Computed values

rev-vdW-DF2 predicts that surface-bound I atom on Si-terminated TaSi₂(10-12) (remark: the surface itself rearranges) has a shortest I–Ta bond length between adsorbate and surface of 2.83 Å and a shortest I–Si bond length between adsorbate and surface of 2.85 Å.